| formula | space group | case | method | remark | result |
|---|---|---|---|---|---|
| V₃Mo₂Cr₄ | P3̄m1, #164 | (101̄0) face, 7.2 Å film | MACE-MPA-0 (machine-learned potential) | - | surface energy γ 3.2 J/m² |
| RhGa4 | P-421c | (001) surface, 13.0 Å film | HSE12 | doubtful: it includes the strain energy of another functional's geometry | surface energy γ 1.2 J/m² |
| Sc₃MnCu₂Pb₃ | Amm2, #38 | - | DFT (PBEsol) | - | total magnetic moment per atom 0.4 μB/atom |
| MnNi₆Sb | P6̄m2, #187 | - | DFT (PBEsol) | not the ground state | density of states within about 0.4 eV of the Fermi energy 1.105 states/eV per atom; spin polarization P close to the Fermi level 5.65 %; polycrystalline shear modulus in the Voigt-Reuss-Hill approximation 75.27 GPa; isotropic Young's modulus in the Voigt–Reuss–Hill (VRH) scheme 200.0 GPa; C11 303.1 GPa; C12 148.1 GPa |